AlN2Ti (I4_1/amd, no. 141), migration of the hydrogen interstitial, no tunneling, in the fastest direction, within the (001) plane, under 1 bar of H2, as if the solution stayed dilute and no compound formed | PBEsol + harmonic transition-state theory on rescaled r2SCAN geometries and vibrations (remark: not checked against measurements) | log10 of the permeability in atoms/(m s) (100 °C): -16.1 | log10 of the permeability in atoms/(m s) (400 °C): -0.5 | log10 of the permeability in atoms/(m s) (800 °C): 6.8
the aqueous cleavage of the Si-O bond of Si(OH)3-OSiH3 (a cluster model of SiO2) by H2F3⁻, 3 further explicit waters, etchant at 1 mol/L, associative path | LC-ωPBE-D3(BJ)/SMD//B3LYP-D4 (remark: this method missed its lab check; the change with temperature is unreliable) | log10 of the Eyring rate per bond in s⁻¹ (80 °C, 1 mol/L of etchant): 3.0
m-ZrO2(011) surface (P21/c phase), with water at a chemical potential of -1.0 eV from a free molecule's energy at 0 K, lowest termination found | r2SCAN+rVV10 (remark: this method missed its lab check) | surface energy: 1.08 J/m²
indium–xenon neutral-atom pair in isolation, lowest electronic state found, spin-unrestricted | scalar-relativistic LDA (remark: unlike r2SCAN's) | net number of unpaired spins (0.7 Å apart): 1
a-InGaZnO4 (cooling rate 270 K/ps), In atom (bonded to 5 O; to 4 O without the defect; 2.86 Å from the defect) at interstitial H (charge -1; as a hydroxyl; nearest metals Ga at 2.3 Å, Ga at 2.6 Å, In at 2.9 Å, Ga at 2.9 Å and Zn at 3.0 Å) | LAK on r2SCAN geometries (remark: such values missed their lab check, which had only other elements; a learned potential made the glass; metals trap two of the electrons, and in HSE06 such forms are almost never as stable as charge +1; includes a lasting rearrangement of the glass) | quadrupole coupling C_Q of ¹¹⁵In: 192 MHz
α-cristobalite SiO2(101) with 4.9 single silanols per nm², O atom (in C2F3O2; bonded to C, and to Si of the surface) of the adsorbed product of the step OH* + CF3COOH → O2CCF3* + H2O, coverage 0.61 per nm² | r2SCAN on r2SCAN+rVV10 geometries (remark: the product may have lower forms) | Bader charge of O (ground state): -1.37 e | Bader charge of O (with the core hole, counting its charge): -0.78 e | adsorbate's gain of Bader electrons with the core hole (which overstates the charge transfer): 0.14
the reaction IrCl(CO)3* + SiH3* → Ir(CO)3* + SiH3Cl* on Si-terminated IrSi(011) (axes b < a < c) | r2SCAN+rVV10//rev-vdW-DF2 (remark: the same calculation in rev-vdW-DF2 missed its lab check; only an estimate, as no saddle converged; further bonds break past the saddle) | activation barrier from the separately adsorbed reactants: 1.04 eV
an adlayer of TiCp on Si-terminated TiSi(210) (axes b < c < a), 0.97 nm² cell | RPBE//rev-vdW-DF2 (remark: not checked against measurements) | mean formation energy per adsorbate (1.0 per nm², against Ti(s), CH4(g) and H2(g)): 5.50 eV | mean formation energy per adsorbate (2.1 per nm², against Ti(s), CH4(g) and H2(g)): 5.68 eV | mean formation energy per adsorbate (4.1 per nm², against Ti(s), CH4(g) and H2(g)): 5.94 eV
α-ThSi2-type Ge2La (I4_1/amd, no. 141), r2SCAN structure | PBEsol + Boltzmann transport with a constant mean free path (remark: the same calculation in r2SCAN missed its lab check) | apparent carrier density from the size of the mean Hall coefficient at 295 K: 0.921 ×10²² cm⁻³ | Hall mobility at 295 K per nm of mean free path: 3.58 cm²/(V s)
wurtzite AlN co-doped with In (8.33% of cation sites) and Lu (8.33% of cation sites), stress-free, one quasi-random Al40In4Lu4N48 cell | r2SCAN+rVV10 (remark: this method missed its lab check) | electromechanical coupling kt²: 7.6 %
amorphous InGaO_x (In/Ga = 1/1), In atom (bonded to 5 O and 1 H; to 5 O without the defect; 1.98 Å from the defect) at interstitial H (charge -1; as H on metal; nearest metals In at 1.7 Å, In at 2.0 Å, Ga at 3.2 Å, Ga at 3.5 Å and In at 3.5 Å) | LAK on r2SCAN geometries (remark: such values missed their lab check, which had only other elements; a learned potential made the glass; usually not the lowest form at this charge; includes a lasting rearrangement of the glass) | quadrupole coupling C_Q of ¹¹⁵In: -195 MHz
amorphous In-Ga-Zn oxide (In:Ga:Zn = 2:2:1), 98 O atoms, defect-free, quenched sample 5 | r2SCAN (remark: not checked against measurements; a learned potential made the glass) | mean initial-state O 1s binding-energy shift (of the 6 bonded to 2 Ga and 1 Zn, relative to the mean of all): -0.15 eV | mean initial-state O 1s binding-energy shift (of the 5 bonded to 3 Ga, relative to the mean of all): 0.30 eV | mean initial-state O 1s binding-energy shift (of the 13 bonded to 2 In and 1 Ga, relative to the mean of all): -0.38 eV | mean initial-state O 1s binding-energy shift (of the 4 bonded to 2 In and 2 Ga, relative to the mean of all): 0.23 eV | mean initial-state O 1s binding-energy shift (of the 12 bonded to 2 In, 1 Ga and 1 Zn, relative to the mean of all): 0.24 eV | mean initial-state O 1s binding-energy shift (of the 3 bonded to 2 In and 1 Zn, relative to the mean of all): -0.66 eV
Al7InN8 (Cm, no. 8), ruthenium-for-aluminum substitution, an ordered alloy, on the 4b site with 4 N neighbours at a mean 1.90 Å | r2SCAN (remark: the spin is unsure) | local moment on the Ru atom (charge +2, in its PAW sphere): 0.62 μB | local moment on the Ru atom (charge 0, in its PAW sphere): 0.69 μB | local moment on the Ru atom (charge -2, in its PAW sphere): 2.19 μB
bare (110)-oriented molybdenum surface, ordered monolayer of the carboxylic acid C11H5F17O2 (R-COOH → RCOO* + ½ H2, R = 1H,1H,2H,2H-perfluorodecyl), 2.38 molecules per nm², 1 per cell | rev-vdW-DF2 (remark: this kind of calculation missed its lab check; a carboxylate has bent over, and binds through its carbon too) | monolayer thickness (from the uncoated surface's top atom to the molecules', not counting H): 11.0 Å
polar orthorhombic HfO2 (Pca2_1, no. 29), migration of the argon interstitial, path: the lowest for long-range travel along one line, charge 0 | HSE06 (remark: not checked against measurements) | lowest principal value of the saddle's elastic dipole less the ground state's orientation average (positive if it expands the crystal): -14.9 eV | middle principal value of the saddle's elastic dipole less the ground state's orientation average (positive if it expands the crystal): 5.9 eV | highest principal value of the saddle's elastic dipole less the ground state's orientation average (positive if it expands the crystal): 11.5 eV
an isolated pair of neutral P and Sr atoms, lowest electronic state found, the interaction energy over the bare nuclei's repulsion | scalar-relativistic r2SCAN (remark: not checked against measurements) | screening function (1.1 Å apart): 0.0106 | screening function (1.2 Å apart): 0.00763 | screening function (1.3 Å apart): 0.00543 | screening function (1.4 Å apart): 0.00387 | screening function (1.5 Å apart): 0.00276 | screening function (1.6 Å apart): 0.00195
surface reaction cyclo[CCH(O)CH2CH2CCHCH2CH](ads) → cyclo[CCH(O)CH2CH2CCHCHCH](ads) + H(ads) on Rh(211) | r2SCAN+rVV10//rev-vdW-DF2 (remark: not checked against measurements; the slab's lower magnetic state isn't used) | reaction energy (each species adsorbed separately): -0.74 eV
electron-impact fragmentation of TiHF3 gas into the cation TiHF2⁺ and the atomic anion F⁻ | B2GP-PLYP-D3(BJ)//ωB97X-D3(BJ) (remark: not checked against measurements) | thermochemical threshold energy at 0 K: 11.57 eV
clean CoSi2(111) with the surface stacking sequence Si/Co/Si, C atom (in C2H5Al; bonded to 3 H and C) of reacted AlEt3 (split into C2H5Al (on Co and Si) and 2 × C2H5 (on Si)), coverage 0.91 per nm² | PBEsol ΔSCF on r2SCAN+rVV10 geometries (remark: not checked against measurements; other products may be lower) | core-level C 1s binding-energy shift (relative to C bonded to 3 H and C in gaseous AlEt3, after adding the adsorbate-free surface's work function): -0.78 eV
tellurium–platinum neutral-atom pair in isolation, lowest electronic state found, spin-unrestricted | scalar-relativistic r2SCAN | expectation value of S² (1.5 Å apart): 2.01 | expectation value of S² (1.6 Å apart): 2.01 | expectation value of S² (1.8 Å apart): 2.02 | expectation value of S² (2 Å apart): 2.02 | expectation value of S² (2.2 Å apart): 2.02
anatase cell of 8 TiO2 units in which strontium replaces 1 of the titanium atoms and 1 oxygen atom is missing, lowest arrangement found, stress-free, space group P1, the ideal anatase cell's axes a ≤ b, single domain at 0 K and fixed strain | r2SCAN+rVV10 with PBEsol's Born charges and ε∞ (remark: this method missed its lab check; the anatase cell is probably only metastable; the anatase cell is partly reconstructed) | permittivity between fields of ±1 MV/cm (along a): 29.5 | polarization induced by 1 MV/cm (along a, in the stiffer sense): 2.45 μC/cm² | energy density stored at 1 MV/cm (along a, in the stiffer sense): 1.21 J/cm³ | polarization induced by 1 MV/cm (along a, in the softer sense): 2.60 μC/cm² | energy density stored at 1 MV/cm (along a, in the softer sense): 1.31 J/cm³
interstitial H in a non-crystalline In-Ga-Zn mixed oxide (In:Ga:Zn = 10:1:1 by moles of metal), charge +1, as a hydroxyl whose O is bonded to In at 2.14 Å, In at 2.17 Å, with the next O 2.52 Å from H | r2SCAN (remark: a learned potential made the glass; this method's wavenumbers just missed their lab check) | harmonic O-H stretch wavenumber: 3732 cm-1 | O-H bond length: 0.966 Å | Bader charge of H: 0.60 e
HfO2 with the monoclinic P21/c structure and dual cation substitution by Ba (6.25%) and Mo (6.25%), stress-free, one quasi-random Hf28Ba2Mo2O64 cell | HSE06 | mean static permittivity (at fixed strain): 22.4 | lowest principal static permittivity (at fixed strain): 17.2 | middle principal static permittivity (at fixed strain): 22.7 | highest principal static permittivity (at fixed strain): 27.5
Si-F acid hydrolysis of SiH(SiH3)2-F with H3O⁺ (halogen-etched Si cluster model, aqueous), 3 further explicit waters, etchant at 1 mol/L, associative path | ωB97M-V/C-PCM//B3LYP-D4 (remark: this method missed its lab check; probably too high, as the hydronium must stay beside the bond) | Gibbs energy of the reactant complex relative to the separated reactants (25 °C): 42.2 kJ/mol | Gibbs energy of the intermediate relative to the separated reactants (adduct, 25 °C): 68.1 kJ/mol | Gibbs energy of the second transition state relative to the separated reactants (Si-F breaks and 2 H transfers, 25 °C): 91.8 kJ/mol | Gibbs energy of the product complex relative to the separated reactants (25 °C): 80.0 kJ/mol
amorphous In-Ga-Zn oxide (In:Ga:Zn = 3:1:2), Ga atom (bonded to 4 O; 3.64 Å from the defect) at an O vacancy (charge +2; the missing O was bonded to 2 In and 1 Zn; nearest metals Zn at 2.0 Å, In at 2.3 Å, In at 2.6 Å, Ga at 3.2 Å and Zn at 3.3 Å) | LAK on r2SCAN geometries (remark: such values missed their lab check; a learned potential made the glass) | quadrupole coupling C_Q of ⁷¹Ga: -12.4 MHz
rubidium–indium neutral-atom pair in isolation, lowest electronic state found, relative to the separate atoms | scalar-relativistic CCSD(T) (remark: not checked against measurements) | interaction energy (1.5 Å apart): 33.10 eV | interaction energy (1.6 Å apart): 23.53 eV | interaction energy (1.8 Å apart): 12.16 eV | interaction energy (2 Å apart): 6.410 eV | interaction energy (2.2 Å apart): 3.364 eV | interaction energy (2.4 Å apart): 1.692 eV
clean (0001) face of Al2O3 in the alpha phase, N atom (in C9H24HfN3; bonded to 2 C and Hf) of the adsorbed product of the step Hf(NEtMe)4 → Hf(NEtMe)3* + NEtMe*, coverage 0.73 per nm² | PBEsol ΔSCF on r2SCAN+rVV10 geometries (remark: not checked against measurements; the product may have lower forms) | core-level N 1s binding-energy shift (relative to N bonded to 2 C and Hf in gaseous Hf(NEtMe)4): -0.14 eV
pair of bare Mo(110) and, as its reference, amorphous SiO2 with 4.1 OH/nm², initial uptake of Mo(CO)6 after the inhibitor aniline (100 Pa; a full layer wherever it stays), precursor at 10 Pa | transition-state theory on optB88-vdW//r2SCAN+rVV10 (no better than guessing on published processes) (remark: r2SCAN+rVV10 missed its lab check on sticking probabilities; first steps on ideal surfaces, not a film's selectivity; one patch of a glass that a learned potential made; the slab has a lower form; this approach missed its lab check on selectivity; uptake on Mo(110) may be too low) | log10 of the uptake rate on Mo(110) over that on SiO2 (150 °C): -10.8 | log10 of the uptake rate on Mo(110) over that on SiO2 (250 °C): -9.4 | log10 of the uptake rate on Mo(110) over that on SiO2 (350 °C): -8.4
(2×1)-reconstructed Si0.5Ge0.5(100) with each dimer atom capped by one Cl, reaction Cl* + SiH3Me → H* + SiH2MeCl (SiH3Me = methylsilane), 1.22 nm² cell | r2SCAN+rVV10 (remark: this method missed its lab check on barriers; one random arrangement of the alloy) | activation barrier (from the adsorbed state): 1.24 eV | transition-state energy (relative to the separated reactants): 1.04 eV
reaction RhCp(CO)2* → Rh(cyclo[CCHCHCHCH])(CO)2* + H* on Al/Rh-terminated RhAl(110) | RPBE//rev-vdW-DF2 (remark: this method puts whole depositions too far uphill) | reaction energy (each species adsorbed separately): 0.45 eV
amorphous 1:1:4 indium-gallium-zinc oxide, Zn atom (bonded to 5 O; 3.81 Å from the defect) at interstitial H (charge +1; as a hydroxyl; nearest metals Zn at 2.5 Å, Zn at 2.5 Å, Zn at 2.6 Å, Zn at 2.7 Å and Ga at 3.2 Å) | r2SCAN (remark: not checked against measurements; a learned potential made the glass; without the cell's charged background, about 0.2 eV higher per unit of positive charge; with the core hole its sign may differ) | initial-state Zn 1s binding-energy shift (relative to its element's mean in the defect-free film): -0.29 eV | initial-state Zn 1s binding-energy shift (relative to the same atom without the defect): -0.01 eV
Cu2O(100) at a bridging OH coverage of 5.6 nm⁻² (a proxy for the native oxide on Cu) versus amorphous SiO2 at a surface OH coverage of 4.1 nm⁻², initial uptake of tetrakis(dimethylamido)molybdenum with no inhibitor, precursor at 10 Pa | transition-state theory on optB88-vdW//r2SCAN+rVV10 (no better than guessing on published processes) (remark: r2SCAN+rVV10 missed its lab check on sticking probabilities; first steps on ideal surfaces, not a film's selectivity; one patch of a glass that a learned potential made; the slab has a lower form; this approach missed its lab check on selectivity; uptake on SiO2 may be too high) | log10 of the uptake rate on oxidised Cu over that on SiO2 (150 °C): 0.0 | log10 of the uptake rate on oxidised Cu over that on SiO2 (250 °C): -0.8 | log10 of the uptake rate on oxidised Cu over that on SiO2 (350 °C): -1.7